Computed values

- RhCo4Ni2 (space group R3m, no. 160): PBE net spin moment 1.3 Bohr magnetons per atom
- CuAl2-type chromium diantimonide(101) surface, 10.6-Å-thick slab: PBEsol net spin moment 0.7 Bohr magnetons per atom
- MnIrGe2 (space group P6/mmm, no. 191): LDA net spin moment 0.4 Bohr magnetons per atom
- MnFeNi2 (space group I-4m2, no. 119): r²SCAN net spin moment 2.0 Bohr magnetons per atom
- NiIBr (space group R3m, no. 160), two-dimensional structure, 4-layer: LDA net spin moment 0.6 Bohr magnetons per atom
- ordered VCl1.5Br1.5, two-dimensional structure: rVV10 net spin moment 0.5 Bohr magnetons per atom
- Fe3Co2Ni(010) surface (space group Cmmm, no. 65), 11.7-Å-thick slab: RPBE net spin moment 2.1 Bohr magnetons per atom
- YMoSe3 (space group P3m1, no. 156), two-dimensional structure, 2-layer: PBE+D3(BJ) net spin moment 0.2 Bohr magnetons per atom
- Co3Fe(111) surface (space group Pm-3m, no. 221), 8.0-Å-thick slab: PBEsol (remark: doubtful) net spin moment 1.9 Bohr magnetons per atom
- MnNi3Ti2O8 (space group R-3m, no. 166): PBEsol net spin moment 0.8 Bohr magnetons per atom
- α-chromium(001) surface, 12.7-Å-thick slab: PBEsol (remark: doubtful) net spin moment 0.4 Bohr magnetons per atom
- FeCoNi(100) surface (space group Imm2, no. 44), 6.0-Å-thick slab: optB88-vdW net spin moment 1.6 Bohr magnetons per atom